Calculated properties

Ba₂AlTe₄ (P2₁/m), V_{Te}⁰ center (site 3 of 3), 28-atom supercell, referenced to the pure elements
functional: MACE-MPA-0 (machine-learned potential)
remark: doubtful: the cells may differ in a second way, such as a distortion that only some of them made, so their differences needn't come from the stated change
defect formation energy: 0.75 eV

(100)-oriented RbNaS surface (P4/nmm), 11.6 Å slab
functional: HSE06
⟨d_NN⟩: 2.912 Å
slab thickness between the outermost nuclei: 9.611 Å
shortest interatomic distance: 2.633 Å

Ca₂Pt₄Al₃Si (P4̄m2), Ga_{Al} center (5-fold site), substituted fraction x = 1/12
functional: HSE06
substitutional energy: 0.32 eV

Co2Al3 (I4/mmm)
functional: PBEsol
net magnetic moment μ: 0.20 μB per atom

MgZr₆Bi₂ (P31m), Mg_{Zr}⁰ center (12-fold site), 27-atom supercell, referenced to the pure elements
functional: r²SCAN+SOC
remark: doubtful: it includes the strain energy of another functional's geometry
defect formation energy: 0.36 eV

Ta₅Ru₆Cu (Immm)
functional: r²SCAN+D3(BJ)+SOC
remark: doubtful: it includes the strain energy of another functional's geometry
ΔH_f: -0.38 eV/atom

(101̄0)-oriented MgZnSSe surface (P6₃mc), 6.9 Å slab
functional: HSE06
calculated VBM–CBM gap: 3.27 eV

MoSi2-type Au₂Al, Ag_{Al} center, substituted fraction x = 1/9
functional: r2SCAN
lattice parameter along the a axis: 3.318 Å
c lattice constant: 9.012 Å
average distance from the dopant site to its 14 nearest neighbors: 2.975 Å
relative change in volume per atom: 0.982 %

Y₆In₂NO (Fm3̄m)
functional: PBEsol
density of states within about 0.4 eV of the Fermi energy: 0.465 states/eV per atom

KRhTe₂ (R3m), Mn_{Rh} center, substituted fraction x = 1/7
functional: MS0
net spin magnetisation per cell: 4 Bohr magnetons
largest on-site spin moment: 4.080 Bohr magnetons

Sc₆MnAs₂ (P6̄2m)
functional: PET-OMat-S (machine-learned potential)
elastic stiffness constant C44: 57.10 GPa
Hill-averaged Poisson ratio: 0.255
polycrystalline longitudinal sound velocity: 5.385 km s⁻¹
aggregate shear-wave velocity V_S: 3.088 km s⁻¹
θ_D from the mean sound velocity: 375.9 K

Cs2ThBr5I (I4mm), neutral I-on-Br antisite (5-fold site), 36-atom cell, from the pure elements
functional: HSE06
defect formation energy: 0.57 eV

(110)-oriented FeCoPdNi surface (P4mm), 5.4 Å slab
functional: PBEsol
vacuum work function: 4.79 eV

(101̄0)-oriented Rb₂LiCrBr₆ surface (P3̄m1), 6.3 Å slab
functional: r2SCAN
net magnetic moment μ: 0.30 μB per atom

Zr₂MoGe₆ (C222), Mo_{Zr}⁰ center, 36-atom supercell, referenced to the pure elements
functional: SCAN
remark: doubtful: it includes the strain energy of another functional's geometry
defect formation energy: 1.74 eV

Rb₃CrH₆ (Fm3̄m)
functional: AM05
largest on-site spin moment: 2.953 Bohr magnetons

InGaBAs₃ (Imm2), Sn_{In} center, substituted fraction x = 1/5
functional: LDA
remark: doubtful: it includes the strain energy of another functional's geometry
substitutional energy: 0.89 eV

Ni₉Ge₂As (P4/mmm), Bi_{Ge} center, substituted fraction x = 1/8
functional: r2SCAN
remark: doubtful: the average over energy may be far from the value at the Fermi level itself, and can even change the other way
density of states within about 0.4 eV of the Fermi energy: 0.666 states/eV per atom

Sc₃N₂ (P3̄m1), Hᵢ⁰ center, 35-atom supercell
functional: v2-sregTM
density of states within about 0.4 eV of the Fermi energy: 0.412 states/eV per atom

Ba₇Au₂In₂ (C2/m), V_{Ba}⁰ center (site 1 of 3), 33-atom supercell
functional: PBEsol
remark: doubtful: the average over energy may be far from the value at the Fermi level itself, and can even change the other way
density of states within about 0.4 eV of the Fermi energy: 1.007 states/eV per atom

(100)-oriented SrMn₂C₂ surface (I4/mmm), 3.5 Å slab
functional: optPBE-vdW
net magnetic moment μ: 0.45 μB per atom

Sb₁₀Se₃ (R3̄m), V_{Sb}⁰ center (site 2 of 5), 52-atom supercell
functional: r²SCAN+D3(BJ)
density of states within about 0.4 eV of the Fermi energy: 0.217 states/eV per atom

Ir₂Ga (P2/m), Pd_{Ir} center (next to 6 Ga and 7 Ir), substituted fraction x = 1/16
functional: r2SCAN
lattice parameter along the a axis: 4.632 Å
unit-cell edge length b: 2.803 Å
c lattice constant: 6.573 Å
average distance from the dopant site to its 13 nearest neighbors: 2.780 Å
relative change in volume per atom: 0.189 %

(101)-oriented ZnAl₂Se₄ surface (I4̄2m), 14.6 Å slab
functional: LDA
electron affinity: 4.31 eV

Ni₆Ga₈Al (R3̄), Ge_{Ga} center (6-fold site), substituted fraction x = 1/16
functional: SevenNet-0 (machine-learned potential)
substitutional energy: 0.24 eV

Ga₄Al₃P₄As₃ (R3m)
functional: r²SCAN+rVV10
calculated largest energy gap near the Fermi level: 1.563 eV
calculated HOMO-LUMO gap: 1.563 eV

thortveitite-type Mg₂P₂O₇
functional: SevenNet-0+D3(BJ) (machine-learned potential)
ΔH_f: -2.65 eV/atom

HgSbAs (R3m)
functional: PBEsol
volume: 26.1 Å^3/atom

Ta7Mo (C2/m), Nb substituting for Ta (next to 8 Ta), 1 in 28
functional: LDA
remark: doubtful: it includes the strain energy of another functional's geometry
substitutional energy: -0.01 eV

Sr₃PtIn₃Sn₂ (P31m), Sn_{In}⁰ center, 27-atom supercell, referenced to the pure elements
functional: PBEsol
remark: doubtful
defect formation energy: -0.10 eV

Bi4Al3GaO12 (P2)
functional: r2SCAN
volume: 13.5 Å^3/atom

MgCu₂SiSTe₃ (Cm)
functional: HSE06
calculated largest energy gap near the Fermi level: 1.785 eV
calculated HOMO-LUMO gap: 1.785 eV